crystal, system, theory, remark, "energy of the transition state less that on the clean surface, both relative to the gas [eV]"
Langmuir–Hinshelwood step N2H4* + Br* → NH2NH* + HBr* on the (110) surface of Mo precovered with 5.3 Br per nm², 1.12 nm² of surface per periodic cell, optB88-vdW//rev-vdW-DF2, "the same calculation in rev-vdW-DF2 missed its lab check on clean surfaces' barriers; the layer rearranges into a higher form than its reference, and a lower one may exist; the clean surface's value is doubtful", 0.86
the reaction SiH2Cl2* → SiHCl2* + H* on Ni/Si-terminated NiSi(111) precovered with 2.6 Si per nm², 1.16 nm² cell, rev-vdW-DF2, this method missed its lab check on clean surfaces' barriers; it binds differently on the clean surface, 0.12
the reaction MoO2Cl2* → MoOCl2* + O* on Si-terminated tetragonal MoSi2(112) precovered with 7.3 H per nm², 1.24 nm² cell, rev-vdW-DF2, "this method missed its lab check on clean surfaces' barriers; the surface itself rearranges; the layer rearranges into a higher form than its reference, and a lower one may exist; the clean surface was searched harder than the layer", 0.34
reaction Ru(PhEt)(chd)* → Ru(cyclo[CH2CHCHCHCHCH])(PhEt)* + H* on Ru(0001) precovered with 7.5 NH per nm², "1.59 nm² cell, PhEt: ethylbenzene, chd: 1,3-cyclohexadiene", RPBE//rev-vdW-DF2, it binds differently on the clean surface, 0.86
reaction Rh(acac)(CO)2* → Rh(CO)2* + acac* on Rh(111) precovered with 10.2 Si per nm², "1.57 nm² cell, acac: acetylacetonate", optB88-vdW//rev-vdW-DF2, the same calculation in rev-vdW-DF2 missed its lab check on clean surfaces' barriers; it binds differently on the clean surface, -0.50
reaction Cu(dmap)2* → Cu(CH3N(CH3)CH2C(CH3)O)(dmap)* + H* on Al-terminated θ-CuAl2(001) precovered with 21.9 Cu per nm², "1.83 nm² cell, dmap: 1-dimethylamino-2-propoxide", rev-vdW-DF2, "this method missed its lab check on clean surfaces' barriers; the layer has a lower arrangement that the search missed; the barrier may be far too high, as the path may not begin at the reactant's lowest pose; the surface itself rearranges; the layer rearranges into a lower form than its reference; the layer is metastable; it binds differently on the clean surface", 0.49
the reaction CO2* → CO* + O* on Al/Ni-terminated NiAl(110) precovered with 8.5 CO per nm², 0.94 nm² cell, RPBE//rev-vdW-DF2, the surface itself rearranges; it binds differently on the clean surface, 1.14
reaction Ti(N(CH3)2)4* → Ti(N(CH3)2)3* + N(CH3)2* on Si-terminated C54-TiSi2(111) precovered with 8.8 Si per nm², 1.82 nm² of surface per periodic cell, RPBE//rev-vdW-DF2, "the barrier may be far too high, as the path may not begin at the reactant's lowest pose; the search may have missed a lower arrangement of the layer; the clean surface was searched harder than the layer; DFT didn't follow the whole path; it binds differently on the clean surface; the clean surface's cell may differ in width", 0.26
H2(ads) → 2 H(ads) on Ir(111) with 7.8 preadsorbed F atoms per nm², 1.03 nm² of surface per periodic cell, optB88-vdW//rev-vdW-DF2, the same calculation in rev-vdW-DF2 missed its lab check on clean surfaces' barriers; it binds differently on the clean surface; the clean surface's value is doubtful, -0.58
decomposition of adsorbed CH2CHCH2 to adsorbed CH2CHCH and adsorbed H on silicon-terminated CoSi2(111) with 16.1 preadsorbed silicon atoms per square nanometer, 1.12 nm² of surface per periodic cell, optB88-vdW//rev-vdW-DF2, the same calculation in rev-vdW-DF2 missed its lab check on clean surfaces' barriers; the clean surface was searched harder than the layer, 0.11
reaction SiH2Cl2* → SiH2Cl* + Cl* on Co/Si-terminated CoSi(100) precovered with 8.5 Cl per nm², 1.17 nm² of surface per periodic cell, optB88-vdW//rev-vdW-DF2, "the same calculation in rev-vdW-DF2 missed its lab check on clean surfaces' barriers; the layer rearranges into a higher form than its reference, and a lower one may exist; it binds differently on the clean surface", 4.08
reaction ScI* → Sc* + I* on Al/Sc-terminated Al3Sc(111) precovered with 13.8 Al per nm², 1.16 nm² of surface per periodic cell, RPBE//rev-vdW-DF2, the saddle has no imaginary mode on a rigid slab; the clean surface's value is doubtful, 0.63